DFT results

[r²SCAN+U+rVV10] LiWBr6 (C2/m): electron mass within layers = 2.1 m_e, electron density of states mass = 6.0 m_e, effective density of conduction states at 300 K = 3.7e+20 per cm³, distance to the next conduction band of its spin = 0.10 eV, hole mass = 3.4 m_e, hole mass within layers = 3.4 m_e
[r²SCAN+rVV10] AuS2Br (C2221): electron mass within layers = 0.52 m_e, electron density of states mass = 0.74 m_e, effective density of conduction states at 300 K = 1.6e+19 per cm³, distance to the next conduction band = 0.02 eV, hole mass = 1.6 m_e, hole mass within layers = 1.1 m_e
[r²SCAN+rVV10] C6H5Cl2NaO4S (P21/c): electron mass within layers = 3.5 m_e, electron density of states mass = 7.8 m_e, effective density of conduction states at 300 K = 5.4e+20 per cm³, distance to the next conduction band = 0.00 eV, hole mass = 11 m_e, hole mass within layers = 7.3 m_e
[r²SCAN+rVV10] SbOF3 (Cmcm): electron mass within layers = 0.45 m_e, electron density of states mass = 0.56 m_e, effective density of conduction states at 300 K = 1.1e+19 per cm³, distance to the next conduction band = 4.87 eV, hole mass = 2.1 m_e, hole mass within layers = 1.4 m_e
[r²SCAN+U+rVV10] YCrBr6 (C2): electron mass within layers = 4.7 m_e, electron density of states mass = 3.2 m_e, effective density of conduction states at 300 K = 1.4e+20 per cm³, distance to the next conduction band of its spin = 0.07 eV, distance to the conduction bottom of the other spin = 1.41 eV, hole mass = 2.6 m_e
[r²SCAN+rVV10] Sr2(CN2)I2 (C2/m): electron mass within layers = 0.45 m_e, electron density of states mass = 0.50 m_e, effective density of conduction states at 300 K = 8.8e+18 per cm³, distance to the next conduction band = 0.24 eV, hole mass = 1.2 m_e, hole mass within layers = 1.0 m_e
[r²SCAN+rVV10] ordered ZnBr0.5Cl1.5 (Pmm2): electron mass within layers = 0.35 m_e, electron density of states mass = 0.36 m_e, effective density of conduction states at 300 K = 5.5e+18 per cm³, distance to the next conduction band = 1.17 eV, hole mass = 1.4 m_e, hole mass within layers = 0.96 m_e
[r²SCAN+rVV10] gallium(II) sulfide (GaS) (C2/m): electron mass within layers = 0.33 m_e, electron density of states mass = 0.40 m_e, effective density of conduction states at 300 K = 6.3e+18 per cm³, distance to the next conduction band = 0.27 eV, hole mass = 0.93 m_e, hole mass within layers = 1.8 m_e
[r²SCAN+rVV10] Ca2ICl3 (C2/m): electron mass within layers = 0.84 m_e, electron density of states mass = 2.1 m_e, effective density of conduction states at 300 K = 7.7e+19 per cm³, distance to the next conduction band = 0.09 eV, hole mass = 1.3 m_e, hole mass within layers = 0.85 m_e
[DFT-r2SCAN] CaOBr2 (Cm): electron mass within layers = 1.5 m_e, electron density of states mass = 1.2 m_e, effective density of conduction states at 300 K = 3.3e+19 per cm³, distance to the next conduction band = 3.15 eV, hole mass = 1.6 m_e, hole mass within layers = 1.5 m_e
[r²SCAN+rVV10] PdBrCl (P21/c): electron mass within layers = 1.1 m_e, electron density of states mass = 5.0 m_e, effective density of conduction states at 300 K = 2.8e+20 per cm³, distance to the next conduction band = 0.00 eV, hole mass = 1.9 m_e, hole mass within layers = 1.7 m_e